tetragonal silver bismuth sulfide (Ag3BiS4) [I-42m]
functional: HSE06
lowest q = 0 optical phonon frequency ν_opt (minus sign if imaginary): 28.47 cm-1

FeCu4S4 [I-42m], +3% uniaxial strain along [001]
functional: HISS
net magnetic moment μ: 0.44 Bohr magnetons per atom

cubic ZrNi4Ag intermetallic [F-43m]
functional: HSE06
calculated band gap: 0.00 eV

monoclinic Sr4O3F2 [C2/m]
functional: GGA-PBEsol
remark: without LO-TO splitting
highest-frequency Γ mode without LO–TO splitting: 405 cm-1

tetragonal lutetium zirconium germanide (LuZrGe) [P4/nmm]
functional: r²SCAN
V/N: 22.1 A^3/atom

tetragonal lanthanum indium mercury silicide (LaIn2HgSi) [I4mm]
functional: PET-OMat-S (machine-learned potential)
elastic stiffness coefficient c44: 4.72 GPa
Poisson's ratio (Hill): 0.401
speed of sound (longitudinal, polycrystalline): 2.876 km/s
vt (polycrystal): 1.171 km/s
elastic Debye temperature θD: 133.9 K

beta-Sn [I4_1/amd], -1% uniaxial strain along [001]
functional: HSE06
lowest q = 0 optical phonon frequency ν_opt (minus sign if imaginary): 46.25 cm-1

cubic NiPtAl2 intermetallic [Fm-3m]
functional: r²SCAN
formation energy per atom: -0.86 eV per atom